First-principles data

PET-OMat-S (machine-learned potential) predicts that orthorhombic Ag<sub>2</sub>SnTe<sub>3</sub>(110) surface (space group #36) (slab thickness = 6.7 Å) has a specific surface energy of 0.20 J/m^2.